{"formula": "SrAuBi2 intermetallic", "case": "film, in (100) orientation,, with a thickness of about 7 Å, orientation given in the ordered crystal's own axes", "xc": "BEEF-vdW", "work function Φ [eV]": 3.6}
{"formula": "Li3Al2GaO6 (lithium aluminum gallium oxide)", "sg": "Cm, No. 8", "xc": "r²SCAN", "direction-averaged optical dielectric constant": 3.026, "long-wavelength index of refraction (isotropic average)": 1.740}
{"formula": "ordered Ta0.5Nb0.5W3", "sg": "Imm2, No. 44", "xc": "r²SCAN", "cell volume per atom [A^3/atom]": 16}
{"formula": "TiRh6Al5", "sg": "Cmmm", "case": "(010) surface, 6.3 Å film", "xc": "mBEEF", "remark": "doubtful: it includes the strain energy of another functional's geometry", "E_surf [J/m^2]": 2.0}